DFT results

LC-ωPBE-D3(BJ)/SMD//B3LYP-D4 with no outer waters predicts that the aqueous conversion of [MoOF(OH)4]²⁻ (distorted octahedral, doublet) to [MoO2F(OH)2]²⁻ (trigonal bipyramidal, doublet) (balanced with H2O(l)) (remark: not checked against measurements) has a standard free energy change ΔG° at 25 °C of -0.1 kJ/mol.
r2SCAN-D4/SMD//B3LYP-D4 with no outer waters predicts that the aqueous conversion of [Cu(NH2OH)(H2O)5]²⁺ (octahedral, doublet, ligand bound by 1 amine N, protonated at O on N) to [Cu(NH2OH)(H2O)4]²⁺ (square pyramidal, doublet, ligand bound by 1 amine N, protonated at O on N) (balanced by liquid water; ligand, in any protonation state: hydroxylamine) (remark: not checked against measurements) has a standard free energy change ΔG° at 25 °C of 11.0 kJ/mol.
ωB97M-V/SMD//B3LYP-D4 with no outer waters predicts that the aqueous conversion of HP2O7³⁻ (singlet, protonated at phosphoryl O) to HP2O7³⁻ (singlet, closed by a hydrogen bond from an acidic OH to another of its oxygens, protonated at phosphoryl O) (ligand, in any protonation state: pyrophosphate) (remark: not checked against measurements) has a standard free energy change ΔG° at 25 °C of -14.1 kJ/mol.
PBE0-D3(BJ)/SMD//B3LYP-D4 with no outer waters predicts that the aqueous conversion of [Al(C2H4NO2)2(H2O)2]⁺ (octahedral, singlet, ligand bound by 2 amine N and 2 carboxyl O) to [Al(C2H4NO2)(C2H5NO2)(OH)(H2O)2]⁺ (octahedral, singlet, ligand bound by 1 amine N and 2 carboxyl O, protonated at amine N) (balanced by liquid water; ligand, in any protonation state: glycinate) (remark: not checked against measurements) has a standard free energy change ΔG° at 25 °C of 17.6 kJ/mol.
PBE0-D3(BJ)/SMD//B3LYP-D4 with no outer waters gives the aqueous conversion of [Hg(SO4)(H2O)5] (octahedral, singlet, ligand bound by 1 sulfuryl O) to [Hg(SO4)(H2O)4] (trigonal bipyramidal, singlet, ligand bound by 1 sulfuryl O) (balanced by liquid water; ligand, in any protonation state: sulfate) (remark: not checked against measurements) a standard free energy change ΔG° at 25 °C of 0.1 kJ/mol.
LC-ωPBE-D3(BJ)/SMD//B3LYP-D4 with no outer waters predicts that the aqueous conversion of [Y(NH3)(H2O)7]³⁺ (square antiprismatic, singlet) to [Y(NH3)(H2O)8]³⁺ (tricapped trigonal prismatic, singlet) (balanced with H2O(l)) (remark: not checked against measurements) has a standard free energy change ΔG° at 25 °C of 23.4 kJ/mol.
PBE0-D3(BJ)/SMD//B3LYP-D4 with no outer waters gives the aqueous conversion of [CeF(OH)(H2O)5]⁺ (distorted capped trigonal prismatic, doublet) to [CeF(OH)(H2O)3]⁺ (trigonal bipyramidal, doublet) (balanced with H2O(l)) (remark: not checked against measurements) a standard free energy change ΔG° at 25 °C of -13.7 kJ/mol.
ωB97M-V/SMD//B3LYP-D4 with 12 explicit outer waters and a learned potential's vibrations gives the aqueous conversion of [Ru(C2H3O3)(H2O)4]²⁺ (octahedral, doublet, ligand bound by 1 alcohol OH and 1 carboxyl O, protonated at coordinated alcohol O) to [Ru(C2H3O3)(H2O)5]²⁺ (octahedral, doublet, ligand bound by 1 alcohol O, protonated at carboxyl O) (balanced by liquid water; ligand, in any protonation state: glycolate) (remark: not checked against measurements; unsure by about 10 kJ/mol) a standard free energy change ΔG° at 25 °C of 20.0 kJ/mol.
PBE0-D3(BJ)/SMD//B3LYP-D4 with no outer waters predicts that the aqueous conversion of [Fe(NH3)3(OH)(H2O)2]²⁺ (octahedral, sextet) to [Fe(NH3)3(OH)(H2O)2]²⁺ (octahedral, doublet) (remark: not checked against measurements) has a standard free energy change ΔG° at 25 °C of 70.2 kJ/mol.
LC-ωPBE-D3(BJ)/SMD//B3LYP-D4 with no outer waters gives the aqueous conversion of [WO2(C6H6O7)(OH)]⁻ (distorted octahedral, singlet, ligand bound by 1 alcohol O and 2 carboxyl O, protonated at carboxyl O ×2) to [WO(C6H5O7)(OH)2]⁻ (octahedral, singlet, ligand bound by 1 alcohol O and 2 carboxyl O, protonated at carboxyl O) (balanced by liquid water; ligand, in any protonation state: citrate) (remark: not checked against measurements) a standard free energy change ΔG° at 25 °C of -9.1 kJ/mol.
LC-ωPBE-D3(BJ)/SMD//B3LYP-D4 with no outer waters gives the aqueous conversion of [La(OH)3(H2O)4] (roughly pentagonal bipyramidal, singlet) to [La(OH)3(H2O)2] (trigonal bipyramidal, singlet) (balanced with H2O(l)) (remark: not checked against measurements) a standard free energy change ΔG° at 25 °C of -26.9 kJ/mol.
LC-ωPBE-D3(BJ)/SMD//B3LYP-D4 with no outer waters gives the aqueous conversion of [Ru(C3H2O4)(H2O)4]⁺ (octahedral, doublet, ligand bound by 2 carboxyl O) to [Ru(C3H3O4)(OH)(H2O)4]⁺ (octahedral, doublet, ligand bound by 1 carboxyl O, protonated at carboxyl O) (balanced by liquid water; ligand, in any protonation state: malonate) (remark: not checked against measurements) a standard free energy change ΔG° at 25 °C of 17.7 kJ/mol.
LC-ωPBE-D3(BJ)/SMD//B3LYP-D4 with no outer waters gives the aqueous conversion of [WO2(OH)(H2O)3]⁺ (distorted octahedral, singlet) to [WO(OH)3(H2O)2]⁺ (octahedral, singlet) (balanced by liquid water) (remark: not checked against measurements) a standard free energy change ΔG° at 25 °C of -3.4 kJ/mol.
PBE0-D3(BJ)/SMD//B3LYP-D4 with no outer waters predicts that the aqueous conversion of [Hf(H3SiO4)(OH)3(H2O)2] (distorted octahedral, singlet, ligand bound by 1 O, protonated at O ×3) to [Hf(H3SiO4)(OH)3(H2O)3] (pentagonal bipyramidal, singlet, ligand bound by 1 O, protonated at O ×3) (balanced by liquid water; ligand, in any protonation state: silicate) (remark: not checked against measurements) has a standard free energy change ΔG° at 25 °C of 36.9 kJ/mol.
PBE0-D3(BJ)/SMD//B3LYP-D4 with no outer waters gives the aqueous conversion of [Cu(CH3O3S)(H2O)3] (roughly tetrahedral, singlet, ligand bound by 1 sulfuryl O) to [Cu(CH3O3S)(H2O)2] (T-shaped, singlet, ligand bound by 1 sulfuryl O) (balanced by liquid water; ligand, in any protonation state: methanesulfonate) (remark: not checked against measurements) a standard free energy change ΔG° at 25 °C of -9.4 kJ/mol.
ωB97M-V/SMD//B3LYP-D4 with no outer waters gives the aqueous conversion of [Zn(C2H8N2)(OH)(H2O)2]⁺ (distorted trigonal bipyramidal, singlet, ligand bound by 2 amine N) to [Zn(C2H8N2)(OH)(H2O)]⁺ (tetrahedral, singlet, ligand bound by 2 amine N) (balanced by liquid water; ligand, in any protonation state: ethylenediamine) (remark: not checked against measurements) a standard free energy change ΔG° at 25 °C of -6.0 kJ/mol.